1. polar orthorhombic (Pca21) HfO2 with Sr on 3.12% of the cation sites and compensating vacancies on 1.56% of the O sites, on a (111) polar-phase template at -1% epitaxial strain, in its own energetically favored orientation, one Hf31SrO63 quasirandom configuration: HSE06 on r²SCAN+rVV10 geometries (remark: not checked against measurements) energy relative to the polar Pca21 film 0.0 meV per formula unit
2. ZrO2 + 6.25 at.% Ce (cation basis), orthorhombic Pbca, antipolar, on a (001) polar-phase template at -2% epitaxial strain, in its own energetically favored orientation, one Zr30Ce2O64 quasirandom configuration: DFT-r2SCAN (remark: not checked against measurements) energy relative to the polar Pca21 film -33.5 meV per formula unit
3. Al-substituted Pbca HfO2 (antipolar orthorhombic), Al/(all cations) = 6.25%, compensating O vacancy site fraction = 1.56%, on a (111) polar-phase template at 0% epitaxial strain, in its own energetically favored orientation, one Hf30Al2O63 quasirandom configuration: r²SCAN+rVV10 (remark: not checked against measurements) energy relative to the polar Pca21 film -4.0 meV per formula unit
4. Gd-substituted Pbca ZrO2 (antipolar orthorhombic), Gd/(all cations) = 6.25%, compensating O vacancy site fraction = 1.56%, on a (001) polar-phase template at 0% epitaxial strain, in its own energetically favored orientation, one Zr30Gd2O63 quasirandom configuration: r²SCAN+rVV10 (remark: not checked against measurements) energy relative to the polar Pca21 film -6.6 meV per formula unit
5. antipolar orthorhombic (Pbca) ZrO2 with Ti on 6.25% of the cation sites, clamped to the polar phase's (111) plane at +3% biaxial strain, in its own lowest orientation, one quasi-random Zr30Ti2O64 cell: r²SCAN+rVV10 (remark: not checked against measurements; the polar phase is strongly distorted) energy relative to the polar Pca21 film 27.8 meV per formula unit
6. polar orthorhombic (Pca21) HfO2, clamped to the polar phase's (001) plane at -3% biaxial strain, in its own lowest orientation: HSE06 on r²SCAN+rVV10 geometries (remark: not checked against measurements) energy relative to the polar Pca21 film -77.4 meV per formula unit
7. ZrO2 in the centrosymmetric, antipolar orthorhombic Pbca structure, in-plane lattice fixed to the polar phase's (111) plane at +2% biaxial strain, most stable orientation of this phase: DFT (LDA) (remark: not checked against measurements) energy relative to the polar Pca21 film -4.2 meV per formula unit
8. HfO2 + 6.25 at.% Si (cation basis), orthorhombic Pbca, antipolar, on a (001) polar-phase template at -1% epitaxial strain, in its own energetically favored orientation, one Hf30Si2O64 quasirandom configuration: DFT-r2SCAN (remark: not checked against measurements) energy relative to the polar Pca21 film 17.8 meV per formula unit
9. antipolar orthorhombic (Pbca) Hf0.5Zr0.5O2 with La on 6.25% of the cation sites and compensating vacancies on 1.56% of the O sites, clamped to the polar phase's (111) plane at -2% biaxial strain, in its own lowest orientation, one quasi-random Hf15Zr15La2O63 cell: DFT-r2SCAN (remark: not checked against measurements) energy relative to the polar Pca21 film -2.4 meV per formula unit
10. polar orthorhombic (Pca21) ZrO2 with Si on 6.25% of the cation sites, clamped to the polar phase's (001) plane at -2% biaxial strain, in its own lowest orientation, one quasi-random Zr30Si2O64 cell: DFT-PBEsol (remark: not checked against measurements) energy relative to the polar Pca21 film 0.5 meV per formula unit
11. P42/nmc-phase ZrO2 whose cation sites are 6.25% Sc and whose O sites are 1.56% vacant, the vacancies compensating the dopant, on a (111) polar-phase template at +1% epitaxial strain, in its own energetically favored orientation, one Zr30Sc2O63 quasirandom configuration: DFT-r2SCAN (remark: the same calculation in r2SCAN+rVV10 missed its lab check) energy relative to the polar Pca21 film 15.7 meV per formula unit
12. polar orthorhombic (Pca21) ZrO2 with Ge on 6.25% of the cation sites, clamped to the polar phase's (001) plane at -2% biaxial strain, in its own lowest orientation, one quasi-random Zr30Ge2O64 cell: r²SCAN+rVV10 (remark: not checked against measurements) energy relative to the polar Pca21 film -9.0 meV per formula unit
13. P42/nmc-phase Hf0.5Zr0.5O2 whose cation sites are 3.12% Mg and whose O sites are 1.56% vacant, the vacancies compensating the dopant, on a (111) polar-phase template at +2% epitaxial strain, in its own energetically favored orientation, one Zr16Hf15MgO63 quasirandom configuration: r²SCAN+rVV10 (remark: this method missed its lab check; the tetragonal cell is distorted, and is tetragonal only on average) energy relative to the polar Pca21 film 14.1 meV per formula unit
14. monoclinic (P21/c) Hf0.5Zr0.5O2 with Ge on 6.25% of the cation sites, clamped to the polar phase's (001) plane at -2% biaxial strain, in its own lowest orientation, one quasi-random Hf15Zr15Ge2O64 cell: DFT (LDA) (remark: not checked against measurements) energy relative to the polar Pca21 film -39.6 meV per formula unit
15. HfO2 + 6.25 at.% Ti (cation basis), orthorhombic Pbca, antipolar, on a (001) polar-phase template at -3% epitaxial strain, in its own energetically favored orientation, one Hf30Ti2O64 quasirandom configuration: DFT-PBEsol (remark: not checked against measurements) energy relative to the polar Pca21 film -86.8 meV per formula unit
16. Ba-substituted m-phase HfO2 (P21/c) with a Ba cation fraction of 3.12% and a compensating O-vacancy fraction of 1.56%, on a (111) polar-phase template at +3% epitaxial strain, in its own energetically favored orientation, one Hf31BaO63 quasirandom configuration: DFT-PBEsol (remark: not checked against measurements) energy relative to the polar Pca21 film -51.4 meV per formula unit
17. Ca-substituted Pbca ZrO2 (antipolar orthorhombic), Ca/(all cations) = 3.12%, compensating O vacancy site fraction = 1.56%, on a (111) polar-phase template at 0% epitaxial strain, in its own energetically favored orientation, one Zr31CaO63 quasirandom configuration: DFT-r2SCAN (remark: not checked against measurements) energy relative to the polar Pca21 film -7.6 meV per formula unit
18. antipolar orthorhombic (Pbca) ZrO2 with Sr on 3.12% of the cation sites and compensating vacancies on 1.56% of the O sites, clamped to the polar phase's (001) plane at +3% biaxial strain, in its own lowest orientation, one quasi-random Zr31SrO63 cell: DFT-PBEsol (remark: not checked against measurements) energy relative to the polar Pca21 film -28.2 meV per formula unit
19. Mg-substituted m-phase HfO2 (P21/c) with a Mg cation fraction of 3.12% and a compensating O-vacancy fraction of 1.56%, on a (001) polar-phase template at -2% epitaxial strain, in its own energetically favored orientation, one Hf31MgO63 quasirandom configuration: DFT (LDA) (remark: not checked against measurements) energy relative to the polar Pca21 film -37.0 meV per formula unit
20. Mg-substituted Pbca ZrO2 (antipolar orthorhombic), Mg/(all cations) = 3.12%, compensating O vacancy site fraction = 1.56%, on a (001) polar-phase template at +1% epitaxial strain, in its own energetically favored orientation, one Zr31MgO63 quasirandom configuration: DFT-PBEsol (remark: not checked against measurements) energy relative to the polar Pca21 film -12.0 meV per formula unit
21. Hf0.5Zr0.5O2 + 6.25 at.% Ce (cation basis), orthorhombic Pbca, antipolar, on a (111) polar-phase template at +1% epitaxial strain, in its own energetically favored orientation, one Hf15Zr15Ce2O64 quasirandom configuration: DFT-PBEsol (remark: not checked against measurements) energy relative to the polar Pca21 film -7.7 meV per formula unit
22. P21/c-phase Hf0.5Zr0.5O2 with an uncompensated oxygen-vacancy concentration of 1.56% of oxygen sites, on a (001) polar-phase template at -2% epitaxial strain, in its own energetically favored orientation, one Hf16Zr16O63 quasirandom configuration: DFT (LDA) (remark: not checked against measurements) energy relative to the polar Pca21 film -28.1 meV per formula unit
23. P21/c monoclinic phase of HfO2 with Ce dopants occupying 6.25% of cation sites, on a (001) polar-phase template at -2% epitaxial strain, in its own energetically favored orientation, one Hf30Ce2O64 quasirandom configuration: DFT-PBEsol (remark: not checked against measurements) energy relative to the polar Pca21 film -33.7 meV per formula unit
24. P42/nmc-phase Hf0.5Zr0.5O2 whose cation sites are 3.12% Ca and whose O sites are 1.56% vacant, the vacancies compensating the dopant, on a (001) polar-phase template at -3% epitaxial strain, in its own energetically favored orientation, one Zr16Hf15CaO63 quasirandom configuration: r²SCAN+rVV10 (remark: this method missed its lab check) energy relative to the polar Pca21 film 4.1 meV per formula unit